First-principles data

At the HSE06 hybrid DFT level, Hf_Ag^{0} (site 2 of 2) in CsRbAg2HfSe4 in P2, no. 3 (36-site supercell, all Δμ = 0 relative to the elemental phases) (remark: doubtful: it includes the strain energy of another functional's geometry) shows an E_f of 0.9 eV.

At the AM05 level, K_i^{0} in KCaAs in P4/nmm, no. 129 (24-site supercell, all Δμ = 0 relative to the elemental phases) (remark: doubtful: it includes the strain energy of another functional's geometry) shows an E_f of 1.1 eV.

According to DFT (PBEsol), a neutral H interstitial in Ca3AuIn3Ge2 in P31m (27-atom cell, from the pure elements) has an E_f of 0.4 eV.

According to AM05, a neutral Ni interstitial in ZrNiSi in Pnma (24-atom cell, from the pure elements) (remark: doubtful: it includes the strain energy of another functional's geometry) has an E_f of 2.0 eV.